Computed values

| compound | symmetry | system | theory | remark | result |
|---|---|---|---|---|---|
| Zn₃Pb₅Se₄Te₄ | Cm | - | HSE12 | - | calculated band gap 1.4 eV |
| In₅Al₃N₄Sb₄ | R3m | - | HSE03 | - | volume per atom 21 Å3/atom |
| Sb₄TeSe₃Cl₄ | P3m1 | under biaxial strain of -2.4% in the (0001) plane | DD-RSH-CAM | - | calculated band gap 1.9 eV |
| SrCrO₂ | P4/mmm | constrained to the SrCuO₂ lattice | PET-OMat-S (machine-learned potential) | - | second-order elastic constant C44 69.89 GPa; Poisson's ratio (Hill) 0.201; isotropic aggregate VP 6.955 km/s; polycrystalline shear wave velocity 4.254 km/s; Debye temperature (elastic) 586.3 K |
| ordered Si₀.₅Ge₀.₅ | P4₃22 | - | HSE06 hybrid DFT | - | unit-cell parameter a 5.547 Å; lattice constant c 5.546 Å; ρ_calc 3.920 g/cc; mean distance to the closest neighbouring atom 2.384 Å |
| Ta₂Mo₅ | C2/m | - | MACE-MPA-0 (machine-learned potential) | - | B0 313 GPa |
| NaBrF₆ | R3̄m | - | DFT-LDA | without LO-TO splitting | maximum zone-center phonon frequency (no LO-TO splitting) 585 cm-1 |
| Mn₃Pt₇ | C2/m | ε_[010] = -1%, uniaxial | PBEsol+DMFT | - | maximum PM-phase persistent d-shell moment 3.936 μ_B; largest instantaneous d-shell magnetic moment 4.040 μ_B |
| carbon diselenide (CSe₂) | P4₂/mnm | pressure: 0.5 GPa | PBEsol+D3(BJ) | - | electron effective mass m* 0.61 m_0 |
| BiSbSe3 | C2/m | - | ωB97X | - | calculated band gap 4.9 eV |
| Mg₂CdZnS₄ | P3m1 | under biaxial strain of +2.4% in the (0001) plane | HSE06 hybrid DFT | - | unit-cell parameter a 4.097 Å; lattice constant c 25.64 Å; ρ_calc 3.160 g/cc; mean distance to the closest neighbouring atom 2.440 Å; smallest first-neighbour distance of zinc 2.356 Å; longest Zn–neighbour distance in the first coordination sphere 2.459 Å |
| Ga₄Al₂As₃Bi₃ | P3m1 | - | r2SCAN meta-GGA | - | Hill shear modulus 32.83 GPa; Hill Young's modulus EH 82.01 GPa; second-order elastic constant C11 103.3 GPa; second-order elastic constant C12 31.91 GPa; second-order elastic constant C13 25.99 GPa; second-order elastic constant C33 116.2 GPa |
| In₂Al₂SbAs₃ | Cmmm | - | r2SCAN meta-GGA | - | volume per atom 22 Å3/atom |
| CaIn₂SrCl₆ | R3 | - | GGA-PBEsol | - | calculated band gap 3.6 eV |
| ordered Mo₀.₇₅W₀.₂₅Te₂ | Imm2 | under biaxial strain of +1.5% in the (010) plane | r²SCAN+rVV10 | - | longest Te–neighbour distance in the first coordination sphere 2.738 Å; (010) out-of-plane strain -0.780 % |
| NbVRh₆ | P6̄m2 | - | r2SCAN meta-GGA | - | volume per atom 14 Å3/atom |